DFT results

## tetragonal Mg2 N2 Sr1 (space group #99)
AM05 results
c33: 140.2 GPa
c44: 8.96 GPa
Poisson's ratio (Voigt–Reuss–Hill average): 0.315

## monoclinic ordered Ge0.2Si0.8 (space group #8)
SevenNet-0 (machine-learned potential) results
mean atomic volume: 21.0 A^3/atom

## rhombohedral C9 Ge2 Sn3 (space group #160)
rev-vdW-DF2 results
computed band-gap energy: 0.00 eV

## trigonal Al2 C4 Ti3 V3 (space group #156)
PBE results
mean atomic volume: 11.9 A^3/atom